First-principles data

Q: What does DFT (PBEsol) give for ordered BaAl$_{1.5}$Ga$_{0.5}$Se$_{4}$ (Pm, No. 6)?
A: The mean high-frequency relative permittivity is 5.680 and the zero-frequency electronic refractive index (directional average) is 2.383.

Task: estimate the OFR2 result for InGa$_{2}$Sn (P4/mmm, No. 123).
Answer: V/N 22.0 Å³/atom

Q: What does r2SCAN meta-GGA give for Ca$_{3}$SiS (Imma, No. 74)?
A: The formation energy from the elements is -1.16 eV atom⁻¹.

Task: estimate the HSE06 hybrid DFT result for Ge (P-62m, No. 189).
Answer: calculated band gap E$_{g}$ 0.00 eV

Task: estimate the PET-OMat-S (machine-learned potential) result for BaSn2Te3 (P-3m1).
Answer: formation energy from the elements -0.75 eV atom⁻¹

Q: What does OFR2 give for ordered Cd$_{0.75}$Mg$_{0.25}$Se$_{0.25}$Te$_{0.75}$ (Pmm2, No. 25)?
A: The calculated minimum vertical band gap is 1.177 eV.

Task: estimate the DFT (PBEsol) result for V2PdCu (P4/mmm).
Answer: ρ(300 K) 23.7 micro-ohm cm

Task: estimate the DFT-LDA result for InSH (P-6m2, No. 187).
Answer: average DOS within approximately ±0.2 eV of the Fermi level 0.323 states/eV per atom and average Fermi velocity 5.466 10⁵ m/s